Simulation summary

| Formula | Symmetry | Functional | Total magnetic moment per atom [μ_B/atom] |
|---|---|---|---|
| Sr5Au2O8 (strontium gold oxide) | I4/mmm | r2SCAN+rVV10 | 0.00 |
| Nb3Tc | Fm-3m | DFT (r2SCAN) | 0.00 |
| ullmannite-type BiIrS | - | r2SCAN+rVV10 | 0.00 |
| V2O5 (vanadium oxide) | Pnma | r2SCAN+D4 | 0.00 |
| TaFeSi (tantalum iron silicide) | Pnma | r2SCAN+rVV10 | 0.00 |
| intermetallic TiPdAl | P6_3/mmc | r2SCAN+rVV10 | 0.00 |
| intermetallic Mg2PtSn | F-43m | DFT (r2SCAN) | 0.00 |
| C49 Si2Ti | Cmcm | DFT (LDA) | 0.00 |